First-principles data

When the (311) surface plane of Re2Rh (Cmcm, orthorhombic) is calculated with RPA, on RPBE's structures, the E_ads^RPA(OH) is -0.85 eV.